Task: estimate the HSE06 on r2SCAN+rVV10 geometries result for AlN constrained to the flat-layered hexagonal structure with In (16.7% of total cations) segregated to every second cation layer along [0001] (stress-free, Al40In8N48 cell) (remark: not checked against measurements).
Answer: valence-band maximum relative to that of the wurtzite phase, aligned at the anions 0.82 eV and CBM relative to wurtzite CBM (aligned at the anions) 0.34 eV

Task: estimate the r2SCAN ΔSCF on r2SCAN+rVV10 geometries result for a surface O atom (bonded to 3 Al; 3.7 Å below the adsorbate-free surface's top heavy atom) beside reacted GaMe3 (split into C2H6Ga (on F) and CH3 (on Al)) on F/a-Al2O3 at 7.2 F atoms nm⁻² (coverage 0.90 per nm²) (remark: its lab check passed, but had no case like this; one small patch, and a learned potential made the glass; the surface is metastable, as it has a lower form; other products may be lower).
Answer: O 1s binding energy (referenced to the vacuum level of the adsorbate-free surface, calibrated to one measured line) 537.43 eV, binding energy offset of the oxygen 1s photoemission peak from the substrate's own peak -0.29 eV, initial-state part of BE(O 1s) − BE(substrate O 1s) -0.41 eV and screening component of the substrate-referenced oxygen 1s binding-energy shift 0.12 eV

Q: What does LDA + Landauer transport give for Mn solute at the Σ13(320)[001] symmetric tilt grain boundary of fcc Cu (substituting for Cu, 4.34 solute atoms per nm²) (remark: the same calculation in r2SCAN missed its lab check on pure metals' clean boundaries; what a magnetic solute adds depends strongly on the functional; may not be converged)?
A: The solute-induced increase in specific grain boundary resistance is 0.167 fΩ m², the AR is 0.281 fΩ m², the electron reflection coefficient R (mean) is 24.7 % and the Landauer conductance per unit area is 0.8790 ×10¹⁵ S/m².

Task: estimate the RPBE//r2SCAN+rVV10 result for the etch step NF3(g) → F (on 1 Ge) + NF2 (on 1 Ge) (NF3 breaking its N-F bond) on clean Ge(100) surface in the p(2×2) buckled-dimer reconstruction (1.28 nm² cell) (remark: not checked against measurements).
Answer: barrier height measured from the adsorbed state 0.13 eV, TS energy relative to separated reactants 0.32 eV, activation energy of the reverse reaction 2.80 eV and overall barrier height, max(Ej − Ei) for state j after state i 0.32 eV